Computed values

With GGA-PBEsol, we obtain for Al₃PSb₂ in P3m1 (remark: doubtful: the gap is so narrow that the bands may be crossed or inverted) a calculated smallest direct gap of 0.035 eV. With PBE0, we obtain for Rb₂BeO₂ in I4/mmm a calculated smallest direct gap of 4.819 eV. With revPBE0, we obtain for CaMg₂Sb₂ in P3̄m1 (under uniaxial strain of +1.5% in the [112̄0] direction) a calculated smallest direct gap of 2.604 eV. With v2-sregTM, we obtain for Ca₂AuO₂Cl in R3̄m (keeping the Ca₂AuO₂Br lattice) a calculated smallest direct gap of 3.090 eV.